DFT results

1. clean Si(001)-2×1, with its top layer of P, neutral Te atom on Si's site, 2.36 nm² cell: r2SCAN+rVV10 (remark: this method missed its lab check; includes a rearrangement of the surface) energy change on moving the atom from the ninth to the fourth layer, between dimer rows -0.34 eV